First-principles data

the second transition state in the aqueous cleavage of the Nb-O bond of NbO(OH)2-ONbO(OH)2 (a cluster model of Nb2O5) by HF with H3O⁺, 3 further explicit waters, etchant at 1 mol/L, its parts already together, a path on which the metal first binds the new group; at this point: Nb-O breaks; ωB97M-V/SMD//B3LYP-D4; Wiberg bond index of the Nb–O bond to the leaving group 0.03; IAO partial charge of the central Nb 1.91 e; IAO-derived partial atomic charge on the O being displaced -0.77 e